First-principles data

1. monoclinic LiYO2, neutral O vacancy (VO) (4-fold site), 32-atom cell: DFT (PBE) (remark: doubtful: the result may have an error that comes from the set-up or the analysis) average outward relaxation of the first-neighbor shell around the defect 0.063 Å
2. monoclinic Ca12N4As3P (Pm, no. 6): mBJ electron effective mass 0.48 m_0
3. rhombohedral potassium niobate (R3m, no. 160), Sr at the K position (SrK), 14.3% Sr: DFT (PBE) calculated maximum gap around the Fermi energy 1.726 eV, calculated energy separation between the highest filled and lowest empty states 0.000 eV
4. tetragonal Li4Na2HgPb (P4/mmm, no. 123): RPBE calculated band gap 0.0 eV